DFT results

AlIn₃N₇Sc₃ (Cm, monoclinic); DFT-PBEsol; heat of formation: -0.96 eV atom⁻¹
HfSi (F-43m); PET-OMat-S (machine-learned potential); heat of formation: 0.50 eV atom⁻¹; vs experimental value: HfSi (Pnma): formation enthalpy -0.737 eV/atom (298 K)
NbTaTe₅ (Pm, monoclinic); PET-OMAD-S (machine-learned potential); heat of formation: 0.04 eV atom⁻¹
ordered HfW₀.₅Mo₀.₅Si₄ (Cmm2, orthorhombic); DFT-PBEsol; heat of formation: -0.46 eV atom⁻¹
Pb4SeTe3 (R-3m); DFT-PBEsol; heat of formation: -0.45 eV atom⁻¹
HO₂V (Cmcm, orthorhombic); DFT (r2SCAN); heat of formation: -2.02 eV atom⁻¹
Ge7S3Se4 (R3m), R3m order with 29% unlike pairs; DFT-PBE; heat of formation: -0.26 eV atom⁻¹
C₂Fe₅ScSn₂ (I4/mmm, tetragonal); PET-OMat-S (machine-learned potential) (remark: not the ground state); heat of formation: 0.00 eV atom⁻¹
Cr₂F₇O₅V₂ (C2, monoclinic); PBE+U; heat of formation: -2.59 eV atom⁻¹
GaSbY₄ (R3̄m, rhombohedral); LAK (remark: doubtful: it includes the strain energy of another functional's geometry); heat of formation: -0.46 eV atom⁻¹
Sc2GaAlO6 (R3); DFT-PBE; heat of formation: -2.91 eV atom⁻¹
Al₃O₆Sc (R3, rhombohedral); DFT-PBE (remark: doubtful: it includes the strain energy of another functional's geometry); heat of formation: -3.24 eV atom⁻¹
CdCu₄S₅ (R3m, rhombohedral); PET-OMAD-S (machine-learned potential); heat of formation: -0.25 eV atom⁻¹
ordered Sn₀.₂Si₀.₈C (P3m1, trigonal); r²SCAN+D3(BJ); heat of formation: -0.05 eV atom⁻¹
ordered MoS₁.₇₅Se₀.₂₅ (P3m1, trigonal); MACE-MPA-0+D3(BJ) (machine-learned potential); heat of formation: -0.95 eV atom⁻¹
Cl₂In₅PS₄ (Amm2, orthorhombic); DFT-PBE; heat of formation: -0.47 eV atom⁻¹